Crystal  Symmetry  System  experiment  Functional  Result
CrAl4  No. 87  ferromagnetic configuration  CrAl4 (ε): formation enthalpy = -85.9 kJ/mol, or -0.178 eV/atom  DFT (PBEsol)  E_form -0.06 eV per atom
ScBN2  No. 156  -  -  DD-PBE0  calculated band-gap energy 2.92 eV
CdTiN2  No. 156  lattice parameters set to ZnTiN2 values  -  rVV10  calculated E_g (direct) 1.534 eV
Nb2Au  No. 12  -  -  vdW-DF-cx  mean density of states in a window of roughly ±0.2 eV centred on E_F 0.914 states/eV per atom